## Zr3O3N2 (space group Cmcm)
r2SCAN results
E_f: -2.90 eV per atom

## Cu4FeTiO6 (space group C2/m)
r2SCAN+U results
E_f: -1.51 eV per atom

## Y3ThSbO5 (space group Imm2)
r2SCAN results
E_f: -3.32 eV per atom

## NaAgZr2N2S2 (space group Pm)
r2SCANh results
E_f: -1.52 eV per atom

## YVI5 (space group C2/m)
r2SCAN+U+rVV10 results
E_f: -1.25 eV per atom

## YFeNi2Ge2 (space group P-3m1)
r2SCAN results
E_f: -0.54 eV per atom

## SrC2 (strontium acetylide) (space group Cmcm)
r2SCAN results
E_f: 0.02 eV per atom
measured: SrC2 (tetragonal, I4/mmm): formation enthalpy = -0.259 eV/atom (298.15 K)

## Cu2RuO5 (space group Cmmm)
r2SCAN results
E_f: -0.79 eV per atom

## Ba2Ge2Bi (space group C2/m)
r2SCAN results
E_f: -0.76 eV per atom

## FeRu (space group P-6m2)
r2SCAN results
E_f: 0.14 eV per atom

## Al23Sn12BAs23N (space group P3), nonmagnetic calculation
r2SCAN+rVV10 results
E_f: -0.38 eV per atom

## LaCo2B2 (space group I4/mmm)
r2SCAN results
E_f: -0.44 eV per atom

## Cu3HgMnSbO6 (space group C2)
r2SCAN+U results
E_f: -1.11 eV per atom

## Fe2Pd3CuAl6 (space group P-3m1)
r2SCAN results
E_f: -0.55 eV per atom

## CuCdO2 (space group Pmma)
r2SCAN+U results
E_f: -1.01 eV per atom

## Mn4AlSnGe (space group P4/nmm)
r2SCAN results
E_f: -0.11 eV per atom

## SrB2O3(OH)2 (space group P21)
optB86b-vdW results
E_f: -2.29 eV per atom

## Ba6Ni3ScHfOsO18 (space group R3m)
r2SCAN results
E_f: -2.50 eV per atom

## LaFeGa4Ge2 (space group P4/mmm)
r2SCAN results
E_f: -0.28 eV per atom

## V3WN4 (space group P-6m2)
r2SCAN results
E_f: -1.12 eV per atom

## Ac2MgTiO6 (space group R-3)
r2SCAN results
E_f: -3.57 eV per atom

## BaMnF4 (barium manganese tetrafluoride) (space group Cmc21)
r2SCAN+U results
E_f: -3.58 eV per atom

## FeRh11Bi36 (space group P-3)
r2SCAN+rVV10 results
E_f: -0.14 eV per atom

## Sc2ZrTe5 (space group C2/m), nonmagnetic calculation
r2SCAN+rVV10 results
E_f: -1.27 eV per atom

## W10O3N15 (space group P3m1)
HSE06 results
E_f: -0.57 eV per atom

## Zr3MoN6 (space group Pmn21)
r2SCAN results
E_f: -1.23 eV per atom

## MnCo2CuInSi (space group P4/nmm)
r2SCAN results
E_f: -0.12 eV per atom

## Ca4NiO5 (space group Pmma)
r2SCAN+U results
E_f: -2.84 eV per atom

## LaSc2N3 (space group Pm)
r2SCAN results
E_f: -1.89 eV per atom

## Nb2V3Ge (space group R-3m)
r2SCAN results
E_f: -0.27 eV per atom

## YHfRuO6 (space group P-31c)
PBEsol results
E_f: -2.53 eV per atom

## WCo2Pt (space group Fm-3m)
r2SCAN results
E_f: 0.00 eV per atom